| Formula | Symmetry | Functional | Result |
|---|---|---|---|
| InAlSe2 | I4/mcm, No. 140 | r²SCAN+rVV10 | In 5s contribution to N(EF) in states per eV per In atom 0.047; In 5p contribution to N(EF) in states per eV per In atom 0.063; Al 3p contribution to N(EF) in states per eV per Al atom 0.006; Se 4p contribution to N(EF) in states per eV per Se atom 0.044 |
| Pd8CuAu3 | P1, No. 1 | DFT-r2SCAN | Pd 4d contribution to N(EF) in states per eV per Pd atom 1.34; Cu 3d contribution to N(EF) in states per eV per Cu atom 0.30; Au 5d contribution to N(EF) in states per eV per Au atom 0.31 |
| RbCeCl4 | Pnma, No. 62 | r²SCAN+U | saturation magnetic polarisation Js 0.070 T |
| Na2Sb2(C2O4)F6 | C2/c, No. 15 | DFT-r2SCAN | compression modulus 28 GPa |
| C14H11ClN2OS | P-1, No. 2 | r²SCAN+rVV10 | compression modulus 12 GPa |
| CaLa5Ir4 | C2/m, No. 12 | DFT-r2SCAN | average interband contribution to Im(ε) in the 800–2500 nm range 30 |
| C11H12BrClN2O2 | P-1 | r²SCAN+rVV10 | me* 5.20 m₀ |
| Cs3Li2PuBr9 | P-3m1, No. 164 | r²SCAN+U | modulus of the Pu atomic spin moment with SO coupling 3.83 μB |
| C26H20Mn2N4O12P2 | P-1, No. 2 | r²SCAN+rVV10 shifted to the HSE06 gap | 589 nm refractive index along an indicatrix axis inclined at 32° to a 1.54; principal index of refraction at λ = 589 nm with vibration direction 55° from c 1.84; principal index of refraction at λ = 589 nm with vibration direction 46° from c 2.00 |
| Ca4YSe5 | I4/m, No. 87 | r²SCAN+rVV10 | L* 40; CIELAB a* -3; CIE 1976 b* coordinate -11; chroma C* 11 |
| Fr2LiEuCl6 | Fm-3m, No. 225 | r²SCAN+rVV10 | modulus of the Eu atomic spin moment with SO coupling 6.09 μB; total spin magnetic moment with spin-orbit coupling 5.98 μB per formula unit |
| Li2Ni3SbO8 | R-3, No. 148 | r²SCAN+U | electron effective mass in the ab plane 5.8 m₀; effective electron mass in the c direction 5.5 m₀ |
| Mn2O(PO4) | P-1, No. 2 | r²SCAN+U | electron effective mass along a direction 3° from [1−10] 2.0 m₀; electron effective mass along a direction 11° from [111] 7.3 m₀; electron effective mass along a direction 16° from [11−1] 28 m₀ |
| CoIr6Ga5 | Immm | DFT-r2SCAN | atomic volume 13.7 Å³/atom |
| Rh2CuIn | Fm-3m, No. 225 | DFT-r2SCAN | unscreened Drude plasma frequency ħω_p 6.04 eV; −ε′/ε″ (633 nm) 0.11; αs (opaque sample) 39 %; luminous transmittance T_lum for a 10 nm thin film 25 %; average interband contribution to Im(ε) in the 800–2500 nm range 21 |
| Sr3MnHf2O9 | P-3m1, No. 164 | DFT-HSE06 | largest unsigned sphere-projected magnetic moment among manganese sites 2.62 μB |